* Ag5Zn2 (I4/mmm): hybrid DFT (HSE06) mean density of states in a window of roughly ±0.2 eV centred on E_F 0.223 states/eV per atom